First-principles data

LiAg3O2 (space group Ibam), +2.25% biaxial strain in the (001) plane | DFT (PBEsol) | largest Ag–ligand distance in the first coordination shell: 2.125 angstrom | out-of-plane strain normal to (001): -1.447 %
orthorhombic Ag11 Cu1 Sn4 (space group Fmm2, #42), biaxial ε∥ = +3%, (010) plane | r2SCAN meta-GGA | largest Ag–ligand distance in the first coordination shell: 3.182 angstrom | out-of-plane strain normal to (010): -2.733 %